bcc columbium, Sn substitutional (Sn_Nb) / GGA-PBEsol (remark: this method makes the host too soft in shear; this method missed its lab check) / strain derivative of the formation energy under tensile biaxial strain in the (110) plane: -16 meV/% / strain coefficient of the formation energy for uniaxial stress along [100], tension positive: -10 meV/%